a-SiO2 (4.1 OH/nm²), reaction O-H* + SiHCl3 → O-SiHCl2* + HCl, surface cell area 1.45 nm², p = 10 Pa by transition-state theory on r2SCAN+rVV10 (remark: this method missed its lab check on sticking probabilities; one patch of a glass that a learned potential made; the adsorbed and transition states count from slightly different forms of the surface; the reference surface relaxed to a lower form; the slab has a lower form) → log10 of the net rate per site in s⁻¹, ignoring competing reactions (150 °C) -3.7, log10 of the net rate per site in s⁻¹, ignoring competing reactions (250 °C) -3.3, log10 of the net rate per site in s⁻¹, ignoring competing reactions (350 °C) -3.0, log10 of the net rate per site in s⁻¹, ignoring competing reactions (450 °C) -2.8
bare Ru(0001), reaction Ru(chd)(CO)3 → Ru(chd)(CO)2* + CO* (Ru(chd)(CO)3 = tricarbonyl(1,3-cyclohexadiene)ruthenium) at a full inhibitor layer of pyridine (bound by pyridine → pyridine*; 2.5 per nm²), 1.57 nm² cell, gas at 10 Pa by transition-state theory on r2SCAN+rVV10 (remark: not checked against measurements; from a constrained structure, not a true saddle; the inhibitors move aside, over an unknown barrier; the rate leaves out the wait in a deeper state, so may be far too fast; the top may be a constrained point on the way into the layer; with estimated vibrations) → log10 of the net rate per site in s⁻¹, ignoring competing reactions (150 °C) -8.1, log10 of the net rate per site in s⁻¹, ignoring competing reactions (250 °C) -7.2, log10 of the net rate per site in s⁻¹, ignoring competing reactions (350 °C) -6.6
4H-SiC(0001) surface with one OH group bonded to each topmost Si, reaction O-H* + MoOCl4 → O-MoOCl3* + HCl, surface cell area 0.98 nm², p = 10 Pa by transition-state theory on HSE06-D3(BJ)//r2SCAN+rVV10 (remark: r2SCAN+rVV10 missed its lab check on sticking probabilities; a higher saddle may lie on the way; an electron probably moves on adsorption; its electronic state is in doubt; on the hexagonally stacked one of this polytype's two terraces) → log10 of the net rate per site in s⁻¹, ignoring competing reactions (150 °C) -7.5, log10 of the net rate per site in s⁻¹, ignoring competing reactions (250 °C) -6.4, log10 of the net rate per site in s⁻¹, ignoring competing reactions (350 °C) -5.6, log10 of the net rate per site in s⁻¹, ignoring competing reactions (450 °C) -5.0
a-Ta2O5 (4.7 OH/nm²), reaction C5H13O2Si* + H* → C3H8 + C2H6O2Si* at a full inhibitor layer of trimethoxy(propyl)silane (bound by Si(nPr)(OMe)3 + H* → SiC5H13O2* + CH4O; 1.6 per nm²), supercell area of 1.27 nm² by transition-state theory on optB88-vdW//r2SCAN+rVV10 (remark: r2SCAN+rVV10 missed its lab check on layers' densities and losses; one patch of a glass that a learned potential made; the loss may only thin the layer; the slab has a lower form; with estimated vibrations) → log10 of the net rate per site in s⁻¹, ignoring competing reactions (150 °C) -7.4, log10 of the net rate per site in s⁻¹, ignoring competing reactions (250 °C) -3.4, log10 of the net rate per site in s⁻¹, ignoring competing reactions (350 °C) -0.8, log10 of the net rate per site in s⁻¹, ignoring competing reactions (450 °C) 1.2
clean TiN (100) facet, reaction Si(nPr)(OMe)3 → Si(nPr)(OMe)2* + OMe* (Si(nPr)(OMe)3 = trimethoxy(propyl)silane), surface cell area 1.16 nm², p = 10 Pa by transition-state theory on r2SCAN+rVV10 (remark: this method missed its lab check on sticking probabilities; crowded by its periodic images; the product can fall back, so it assumes a further step that takes 1 s) → log10 of the net rate per site in s⁻¹, ignoring competing reactions (150 °C) -2.0, log10 of the net rate per site in s⁻¹, ignoring competing reactions (250 °C) -1.2, log10 of the net rate per site in s⁻¹, ignoring competing reactions (350 °C) -1.2, log10 of the net rate per site in s⁻¹, ignoring competing reactions (450 °C) -3.1
amorphous Si3N4 surface with 4.3 NH2 nm⁻² and 4.3 NH nm⁻², reaction [C2H3O2]* + Hf(OiPr)4 → OiPr* + [C2H3O2]Hf(OiPr)3 (Hf(OiPr)4 = tetraisopropoxohafnium) at a full inhibitor layer of acetic acid (bound by AcOH + NH2* → C2H3O2* + NH3; 4.3 per nm²), surface cell area 1.16 nm², p = 10 Pa by transition-state theory on optB88-vdW//r2SCAN+rVV10 (remark: not checked against measurements; crowded by its periodic images; its edge-sharing tetrahedra may be unusually reactive; one patch of a glass that a learned potential made; the slab has a lower form; with estimated vibrations) → log10 of the net rate per site in s⁻¹, ignoring competing reactions (150 °C) -21.1, log10 of the net rate per site in s⁻¹, ignoring competing reactions (250 °C) -18.4, log10 of the net rate per site in s⁻¹, ignoring competing reactions (350 °C) -16.5
a-Al2O3 (7.2 OH/nm²), reaction OH* + nPrCOOH → C4H7O2* + H2O (nPrCOOH = butanoic acid), surface cell area 1.11 nm², p = 10 Pa by transition-state theory on rev-vdW-DF2//r2SCAN+rVV10 (remark: this method missed its lab check on sticking probabilities; one patch of a glass that a learned potential made; other bonds change too; the slab has a lower form; with estimated vibrations) → log10 of the net rate per site in s⁻¹, ignoring competing reactions (150 °C) 4.4, log10 of the net rate per site in s⁻¹, ignoring competing reactions (250 °C) 4.4, log10 of the net rate per site in s⁻¹, ignoring competing reactions (350 °C) 4.3, log10 of the net rate per site in s⁻¹, ignoring competing reactions (450 °C) 3.8
clean W(110), reaction [C4H10O3P]H* + Mo(NtBu)2(NMe2)2 → [C4H10O3P]Mo(NtBu)2(NMe2)* + HNMe2 (Mo(NtBu)2(NMe2)2 = bis(tert-butylimido)bis(dimethylamido)molybdenum) at a full inhibitor layer of butylphosphonic acid (bound by BuPO3H2 → PC4H10O3* + ½ H2; 5.4 per nm²), less one molecule per cell,, surface cell area 1.48 nm², p = 10 Pa by transition-state theory on optB88-vdW//r2SCAN+rVV10 (remark: not checked against measurements; a product has no bond to the surface, and might desorb; from a constrained structure, not a true saddle; other bonds change too; the reference layer relaxed to a lower form; the top may be a constrained point on the way into the layer; with estimated vibrations) → log10 of the net rate per site in s⁻¹, ignoring competing reactions (150 °C) -4.1, log10 of the net rate per site in s⁻¹, ignoring competing reactions (250 °C) -4.6, log10 of the net rate per site in s⁻¹, ignoring competing reactions (350 °C) -4.9
clean Mo(110), reaction [C8H17S]* + Mo(CO)6 → [C8H17S]Mo(CO)5* + CO at a full inhibitor layer of 1-octanethiol (bound by OctSH → C8H17S* + ½ H2; 5.9 per nm²), surface cell area 1.54 nm², p = 10 Pa by transition-state theory on optB88-vdW//r2SCAN+rVV10 (remark: not checked against measurements; a higher saddle may lie on the way; from a constrained structure, not a true saddle; other bonds change too; the top may be a constrained point on the way into the layer; with estimated vibrations) → log10 of the net rate per site in s⁻¹, ignoring competing reactions (150 °C) -44.5, log10 of the net rate per site in s⁻¹, ignoring competing reactions (250 °C) -36.7, log10 of the net rate per site in s⁻¹, ignoring competing reactions (350 °C) -31.3
Si0.5Ge0.5(100)-(2×1), with one Cl on each dimer atom, reaction SiHCl3 → SiHCl2* + Cl* (opening one of the surface's Si-Ge bonds), 1.22 nm² cell, gas at 10 Pa by transition-state theory on r2SCAN+rVV10 (remark: this method missed its lab check on sticking probabilities; a lower path may exist; one random arrangement of the alloy; the product can fall back, so it assumes a further step that takes 1 s; with estimated vibrations) → log10 of the net rate per site in s⁻¹, ignoring competing reactions (150 °C) -30.5, log10 of the net rate per site in s⁻¹, ignoring competing reactions (250 °C) -26.4, log10 of the net rate per site in s⁻¹, ignoring competing reactions (350 °C) -24.3, log10 of the net rate per site in s⁻¹, ignoring competing reactions (450 °C) -22.8
hydroxylated monoclinic ZrO2(-111), with 4.5 bridging OH per nm², reaction [C2H3O2]* + MoCl5 → Cl* + [C2H3O2]MoCl4* at a full inhibitor layer of acetic acid (bound by AcOH + OH* → C2H3O2* + H2O; 4.5 per nm²), less one molecule per cell,, 1.33 nm² cell, gas at 10 Pa by transition-state theory on rev-vdW-DF2//r2SCAN+rVV10 (remark: not checked against measurements; from a constrained structure, not a true saddle; in the adsorbed product the ligand only bridges to the surface; the product can fall back, so it assumes a further step that takes 1 s; the true top may be higher; with estimated vibrations) → log10 of the net rate per site in s⁻¹, ignoring competing reactions (250 °C) -5.9, log10 of the net rate per site in s⁻¹, ignoring competing reactions (400 °C) -7.7, log10 of the net rate per site in s⁻¹, ignoring competing reactions (550 °C) -8.8
a-HfO2 (6.7 OH/nm²), reaction HfI4 → HfI4* (between the inhibitors) at a full inhibitor layer of (dimethylamino)trimethylsilane (bound by SiMe3(NMe2) + H* → SiC3H9* + C2H7N; 2.5 per nm²), less one molecule per cell,, surface cell area 1.19 nm², p = 10 Pa by transition-state theory on ωB97M-V//r2SCAN+rVV10 (remark: not checked against measurements; a higher saddle may lie on the way; a lower path may exist; from a constrained structure, not a true saddle; one patch of a glass that a learned potential made; the product can fall back, so it assumes a further step that takes 1 s; the top may be a constrained point on the way into the layer; with estimated vibrations) → log10 of the net rate per site in s⁻¹, ignoring competing reactions (150 °C) -1.0, log10 of the net rate per site in s⁻¹, ignoring competing reactions (250 °C) 1.8, log10 of the net rate per site in s⁻¹, ignoring competing reactions (350 °C) 2.7
Cu2O(100) with 5.6 bridging OH per nm² (a model of copper's native oxide), reaction Mo(CO)6 → Mo(CO)5* + CO, 1.43 nm² cell, gas at 10 Pa by transition-state theory on HSE06-D3(BJ)//r2SCAN+rVV10 (remark: r2SCAN+rVV10 missed its lab check on sticking probabilities) → log10 of the net rate per site in s⁻¹, ignoring competing reactions (150 °C) -8.1, log10 of the net rate per site in s⁻¹, ignoring competing reactions (250 °C) -6.8, log10 of the net rate per site in s⁻¹, ignoring competing reactions (350 °C) -5.8, log10 of the net rate per site in s⁻¹, ignoring competing reactions (450 °C) -5.1
Si(100)-(2×1), with one H on each dimer atom, carrying the product of MoO2Br2 → MoOBr2(H)* + O* (with what it took from the surface in brackets), reaction MoHOBr2* + H2 → MoH2OBr* + HBr, surface cell area 1.18 nm², p = 10 Pa by transition-state theory on r2SCAN+rVV10 (remark: not checked against measurements) → log10 of the net rate per site in s⁻¹, ignoring competing reactions (150 °C) -6.9, log10 of the net rate per site in s⁻¹, ignoring competing reactions (250 °C) -5.1, log10 of the net rate per site in s⁻¹, ignoring competing reactions (350 °C) -3.9, log10 of the net rate per site in s⁻¹, ignoring competing reactions (450 °C) -3.0
bare Cu(111), reaction [C4H9S]* + MoO2Cl2 → Cl* + [C4H9S]MoO2Cl at a full inhibitor layer of butanethiol (bound by BuSH → C4H9S* + ½ H2; 6.1 per nm²), 1.48 nm² cell, gas at 10 Pa by transition-state theory on r2SCAN+rVV10 (remark: not checked against measurements; a lower path may exist; from a constrained structure, not a true saddle; with estimated vibrations) → log10 of the net rate per site in s⁻¹, ignoring competing reactions (250 °C) -14.1, log10 of the net rate per site in s⁻¹, ignoring competing reactions (400 °C) -11.1, log10 of the net rate per site in s⁻¹, ignoring competing reactions (550 °C) -9.1
clean C54-TiSi2(001) surface, reaction MoO2Br2 → MoOBr2* + O*, surface cell area 1.57 nm², p = 10 Pa by transition-state theory on rev-vdW-DF2//r2SCAN+rVV10 (remark: this method missed its lab check on sticking probabilities; a higher saddle may lie on the way; includes a rearrangement of the surface; its electronic state is in doubt; other bonds change too; the product can fall back, so it assumes a further step that takes 1 s; the slab has a lower form; with estimated vibrations) → log10 of the net rate per site in s⁻¹, ignoring competing reactions (150 °C) -1.3, log10 of the net rate per site in s⁻¹, ignoring competing reactions (250 °C) -0.9, log10 of the net rate per site in s⁻¹, ignoring competing reactions (350 °C) -0.6, log10 of the net rate per site in s⁻¹, ignoring competing reactions (450 °C) -0.4